Crystal & Symmetry & Theory & Elongation of the Wulff shape & Wulff shape flatness & Fractional area of the dominant set of symmetry-equivalent faces on the Wulff polyhedron [%] & Area-averaged γ of the equilibrium crystal shape (ECS) [J m-2] & Formation energy of a 5 nm nanoparticle [eV per atom] & Particle sphericity from the Wulff construction \\
\hline
Dy₃Ge₄Pt₇ & No. 12 & r²SCAN & 1.03 & 1.08 & 25.3 & 1.23 & -0.848 & 0.94 \\